Computed values

- NaCl-type cadmium(II) sulfide: Boltzmann transport with scattering in proportion to the density of states (r2SCAN's bands fitted to HSE06's, with spin-orbit coupling) p-type Seebeck coefficient S (p = 10²¹ cm⁻³, T = 600 K, τ⁻¹ ∝ DOS) 201 μV/K
- rhombohedral Cd4ZnTe5 (cadmium zinc telluride) (space group R3m, #160): Boltzmann transport with scattering in proportion to the density of states (r2SCAN's bands fitted to HSE06's, with spin-orbit coupling) p-type Seebeck coefficient S (p = 10²¹ cm⁻³, T = 600 K, τ⁻¹ ∝ DOS) 21 μV/K